| Crystal | Space group | System | Method | Remark | CBM effective mass [m_e] |
|---|---|---|---|---|---|
| triclinic C10H12N2O8S2 | P-1, no. 2 | - | r2SCAN+D3(BJ) | doubtful | 5.80 |
| BaAl2HfO6 | P4/mmm | - | LAK | - | 0.62 |
| monoclinic Hf3S5Se | Cm, no. 8 | +1.5% [010]/[100] shear strain | rev-vdW-DF2 | doubtful | 0.54 |
| monoclinic C2N4O4S3 | C2/c, no. 15 | (001) in-plane biaxial strain of -2% | r2SCAN+rVV10 | - | 2.59 |
| monoclinic Sn2H2Cl4 | P2_1/c, no. 14 | external pressure of 1.5 GPa | GLLB-SC | - | 1.47 |
| monoclinic C25H23NO | C2, no. 5 | - | r2SCAN+D3(BJ) | doubtful | 1.84 |
| monoclinic K2AcBiSe4 | P2/m, no. 10 | - | r2SCAN-L | doubtful | 0.34 |
| CaGaAsO | P63mc | - | DFT (LDA) | - | 0.12 |
| dimorphite (tetraarsenic trisulfide) | - | (001) in-plane biaxial strain of -0.5% | r2SCAN+D3(BJ) | - | 1.00 |
| cadmium dolomite (CdMgC2O6) | - | - | DFT-r2SCAN | - | 0.89 |
| C16H4F10N4 | P-1 | at 4 GPa | r2SCAN+D3(BJ) | - | 2.17 |
| monoclinic C13H10N4O5 | C2, no. 5 | external pressure of 1.5 GPa | HSE06+D3(BJ) | doubtful | 2.75 |
| triclinic ScGaV2O8 | P-1, no. 2 | - | DFT-PBEsol | - | 2.38 |
| orthorhombic C4H3F2N | Pbca, no. 61 | - | rVV10 | - | 0.66 |
| monoclinic CoSCl | C2/m, no. 12 | - | r2SCAN+rVV10 | - | 0.72 |
| monoclinic Te2SbAsCl2 | Cm, no. 8 | - | rVV10 | - | 0.21 |
| triclinic C3Cl6 | P-1, no. 2 | - | rVV10 | - | 2.02 |
| rhombohedral Mg4SnSe5 | R-3m, no. 166 | +1.12% [0001]/[11-20] shear strain | DFT-PBEsol | doubtful | 0.27 |
| C5FeSe5 | C2/c | +2% biaxial strain in the (100) plane | DFT (LDA) | - | 3.13 |
| tetragonal PbZn4S3Se2 | I-4m2, no. 119 | - | DFT-r2SCAN | - | 0.78 |
| tetragonal BaSr3S4 | P4/mmm, no. 123 | - | DFT (LDA) | doubtful | 0.42 |
| ZnGa2SnN4 | Pm | - | LAK | - | 0.13 |
| orthorhombic strontium indate (SrIn2O4) | Ama2, no. 40 | (001) in-plane biaxial strain of +1.5% | DFT-PBEsol | - | 0.30 |
| tetragonal Ba4Hf3O10 | I4/mmm, no. 139 | - | DFT-PBEsol | - | 0.49 |
| triclinic AlSbSSe3 | P1, no. 1 | - | PBEsol+D3(BJ) | - | 0.76 |
| tetragonal CHN | I4mm, no. 107 | external pressure of 4 GPa | r2SCAN+rVV10 | - | 1.05 |
| cubic RaCaScBiO6 | F-43m, no. 216 | - | LAK | doubtful | 0.54 |
| orthorhombic As3InS6 | Cmc2_1, no. 36 | - | DFT-PBEsol | - | 0.23 |
| triclinic C3H5NTe2 | P-1, no. 2 | - | r2SCAN+rVV10 | - | 1.12 |
| trigonal Mg3Zn3S4Se2 | P3m1, no. 156 | - | DFT (LDA) | - | 0.18 |
| monoclinic Mg2Pb5S5Se2 | Cm, no. 8 | - | DFT-r2SCAN | - | 0.27 |
| orthorhombic Ca8Bi3SbO2 | Amm2, no. 38 | - | DFT-r2SCAN | - | 0.24 |